{"compound": "Rb2GdCl5", "space_group": "No. 63", "method": "r2SCAN+rVV10", "remark": "the crystal is unstable", "reaction energy for hydrolysis to HCl [eV per H₂O]": 0.10}
{"compound": "Cs2CuInCl6", "space_group": "No. 225", "system": "anion: Cl", "method": "r2SCAN+rVV10", "reaction energy for hydrolysis to HCl [eV per H₂O]": 0.38}
{"compound": "Na3ScCl6", "space_group": "No. 14", "method": "r2SCAN+rVV10", "reaction energy for hydrolysis to HCl [eV per H₂O]": 0.00}
{"compound": "Rb2NaGdCl6", "space_group": "No. 87", "method": "r2SCAN+rVV10", "remark": "the crystal is unstable", "reaction energy for hydrolysis to HCl [eV per H₂O]": 0.18}